Computed values

* gaseous Si(allyl)(OMe)3⁺, doublet, cation of: (allyl)trimethoxysilane: ωB97X-D3(BJ) Hirshfeld charge on the Si atom 0.58 e, Hirshfeld charge on the allyl ligand 0.56 e, Hirshfeld charge on each methoxo ligand -0.05 e, Hirshfeld spin population on the Si atom 0.07, Hirshfeld spin population on the allyl ligand 0.85, Hirshfeld spin population on each methoxo ligand 0.02